Computed values

a free-standing (001) film of 6 cation layers cut from β (C2/m) Ga2O3, indexed on a 12.2 × 3.0 × 5.8 Å cell, 2×1 cell, with 2 HF taken up on each face per 37 Å² cell by r2SCAN+rVV10 (remark: not checked against measurements; sensitive to the arrangement of H; the k-mesh can miss a band edge) -> E_vac − E_VBM averaged over both surfaces 8.59 eV, EA (average of both surfaces) 5.32 eV, calculated energy band gap (counting any surface states) 3.27 eV